When a monoclinic NaOH(010) slab (film thickness 6.8 Å) is calculated with HSE06@PBE, the electron affinity is 1.31 eV.
When an orthorhombic SrSnO3(001) slab (Pnma) (film thickness 5.8 Å) is calculated with PBEsol+D3(BJ), the electron affinity is 3.34 eV.
We ran DFT (PBE) on a KAlF4(100) slab (I-4m2) (film thickness 11.0 Å) and found that its electron affinity is 2.67 eV.
We ran DFT (PBE) on an ordered AgBr0.5I0.5(11-20) slab (R3m) (film thickness 4.5 Å) and found that its electron affinity is 3.37 eV.
In the lab, GaSe (phase not stated) shows an electron affinity of 3.35 eV. When a 2D form of 3R-GaSe (layer number N = 1) is calculated with PBE+D3(BJ), the electron affinity is 3.80 eV.
We ran PBE+D3(BJ) on the (11-20) surface of CdZnO2 (R3m) (8.4 Å film) and found that its electron affinity is 4.62 eV.
We ran HSE06@PBE on a neutral S-on-Sn antisite (next to 4 S and 2 Se) in a sheet of Sn2SeS3 (36-atom cell) and found that its electron affinity is 5.13 eV.
When the (110) surface of GaP (F-43m) is measured, the electron affinity is 3.45 eV (single crystal, (110) face, cleaved surface, approximate preliminary value, photoemission). We ran DFT (PBE) on a 3C-GaP(110) slab (film thickness 5.8 Å) and found that its electron affinity is 4.90 eV.
When a slab model of the (001) surface of Ta3N5 (≈10-Å-thick layer) is calculated with DFT (PBEsol), the electron affinity is 3.61 eV.
In the lab, HfO2 (phase not stated) shows an electron affinity of 2.5 eV. We ran PBE0@PBE on a HfO2(001) slab (Pbca) (film thickness 10.1 Å) and found that its electron affinity is 2.62 eV.
Experiment gives Si3N4 (amorphous) an electron affinity of 2.1 eV. We ran DFT (PBE) on a beta-Si3N4(0001) slab (film thickness 4.4 Å) and found that its electron affinity is 4.59 eV.
When a sheet of SnSSe (P21/m) (2 layers) is calculated with PBE+rVV10L, the electron affinity is 5.27 eV.
We ran DFT (PBE) on a slab model of the (10-10) surface of ZnTe (approx. thickness 11 Å, S instead of the outermost Te) and found that its electron affinity is 4.23 eV.
When an α-Ge(111) slab (10.0 Å layer with hydrogen surface passivation) is calculated with hybrid DFT (HSE06), the electron affinity is 3.86 eV.
When a 2D form of ordered AlTe0.5Se0.125S0.375 is calculated with MS2, the electron affinity is 3.78 eV.
When a MgSiP2(010) slab (Pna21) (film thickness 12.1 Å) is calculated with DFT (PBEsol), the electron affinity is 3.99 eV.